With vdW-DF, we obtain for AlIn2Ga5As7Sb (Pm) (remark: doubtful: it includes the strain energy of another functional's geometry) an In₃Ga₅As₇Sb–Al₃Ga₅As₇Sb mixing energy (Pm endmembers as reference) of 8.369 meV atom⁻¹.